rutile GeO2 [P42/mnm], Ni on Ge's site, net spin 1 μB at charge -1 and 2 μB at charge -2
functional: r2SCAN + one-dimensional multiphonon theory with HSE06 coupling
remark: other routes probably dominate; such values missed their lab check badly, and real capture can be far faster
σ_p(T = 300 K) for direct multiphonon capture of a hole at a defect of charge -2: 7.6e-22 cm²

alpha-Al2O3 [R-3c], Mn on Al's site, net spin 4 μB at charge 0 and 5 μB at charge -1
functional: r2SCAN + one-dimensional multiphonon theory with HSE06 coupling
remark: from an extrapolated curve; other routes probably dominate; such values missed their lab check badly, and real capture can be far faster
σ_p(T = 300 K) for direct multiphonon capture of a hole at a defect of charge -1: 3.7e-21 cm²

Si, substitutional nitrogen complexed with nickel at an interstitial site (N_Si–Ni_i), total magnetization (μB): 1 for q = 0, 0 for q = -1
functional: HISS + one-dimensional multiphonon theory with HSE06 coupling
remark: from an extrapolated curve; other routes probably dominate; such values missed their lab check badly, and real capture can be far faster
σ_p(T = 300 K) for direct multiphonon capture of a hole at a defect of charge -1: 2.5e-20 cm²

wurtzite GaN [P63mc], Fe on Ga's site next to In on Ga's site, net spin 4 μB at charge +1 and 5 μB at charge 0
functional: HISS + one-dimensional multiphonon theory with HSE06 coupling
remark: the carrier changes its orbital on the way; from an extrapolated curve; such values missed their lab check badly, and real capture can be far faster
σ_p(T = 300 K) for direct multiphonon capture of a hole at a defect of charge 0: 5.4e-16 cm²

ordered Hf0.5Zr0.5O2 [No. 7], fluorine-for-oxygen substitution complexed with hydrogen at an interstitial site (F_O–H_i), O site, 1 Hf + 2 Zr neighbours at a mean 2.11 Å, net moment 1 μB at charge -1 and 0 μB at charge -2
functional: DD-r2SCAN + one-dimensional multiphonon theory with HSE06 coupling
remark: one charge is never the lowest (negative U); one vibration describes it poorly; such values missed their lab check badly, and real capture can be far faster
direct nonradiative multiphonon electron capture cross section at T = 300 K, initial charge state -1: 4e-24 cm²

AlN, carbon-for-nitrogen substitution complexed with an aluminum monovacancy (C_N–V_Al), total magnetization (μB): 1 for q = -1, 0 for q = -2
functional: HSE06 + one-dimensional multiphonon theory
remark: one charge is never the lowest (negative U); from an extrapolated curve; other routes probably dominate; such values missed their lab check badly, and real capture can be far faster
σ_p(T = 300 K) for direct multiphonon capture of a hole at a defect of charge -2: 1.3e-22 cm²
σ_p(T = 150 K) for direct multiphonon capture of a hole at a defect of charge -2: 1.3e-22 cm²
σ_p(T = 450 K) for direct multiphonon capture of a hole at a defect of charge -2: 2.7e-22 cm²
C_p (300 K, direct multiphonon capture, defect charge q = -2 before capture): 1.2e-15 cm³/s
local Arrhenius activation energy of the cross-section for capturing a hole at charge -2, near 300 K: 0.02 eV

4H-CSi [No. 186], carbon monovacancy complexed with hydrogen at an interstitial site (V_C–H_i), k-type C site, M = 1 μB (q = +2), M = 0 μB (q = +1), metastable structure at q = +2
functional: r2SCAN + one-dimensional multiphonon theory with HSE06 coupling
remark: one charge is never the lowest (negative U); such values missed their lab check badly, and real capture can be far faster
σ_p(T = 300 K) for direct multiphonon capture of a hole at a defect of charge +1: 3.4e-18 cm²

InGaZnO4 [P2/m], Sn on Ga's site next to interstitial F, with its cations ordered, net spin 1 μB at charge +1 and 0 μB at charge 0
functional: HISS + one-dimensional multiphonon theory with HSE06 coupling
remark: one vibration describes it poorly; other routes probably dominate; such values missed their lab check badly, and real capture can be far faster
direct nonradiative multiphonon electron capture cross section at T = 300 K, initial charge state +1: 1.3e-16 cm²

monoclinic HfO2 [No. 14], niobium-for-hafnium substitution complexed with hydrogen at an interstitial site (Nb_Hf–H_i), total magnetization (μB): 1 for q = -1, 2 for q = -2, metastable minimum for q = -1
functional: DD-r2SCAN + one-dimensional multiphonon theory with HSE06 coupling
remark: the pair isn't bound at some charges; such values missed their lab check badly, and real capture can be far faster
direct nonradiative multiphonon electron capture cross section at T = 300 K, initial charge state -1: 1.4e-17 cm²

monoclinic O2Zr [No. 14], gold-for-zirconium substitution (Au_Zr), total magnetization (μB): 1 for q = -4, 0 for q = -5
functional: r2SCAN + one-dimensional multiphonon theory with HSE06 coupling
remark: it has rearranged away from the named sites; one charge is never the lowest (negative U); an unsure charge correction; other routes probably dominate; the repulsion is overstated; such values missed their lab check badly, and real capture can be far faster
direct nonradiative multiphonon electron capture cross section at T = 300 K, initial charge state -4: 6.6e-23 cm²

sinoite (N2OSi2), boron-for-silicon substitution (B_Si), total magnetization (μB): 2 for q = +1, 1 for q = 0
functional: DD-r2SCAN + one-dimensional multiphonon theory with HSE06 coupling
remark: from an extrapolated curve; such values missed their lab check badly, and real capture can be far faster
σ_p(T = 300 K) for direct multiphonon capture of a hole at a defect of charge 0: 7.1e-15 cm²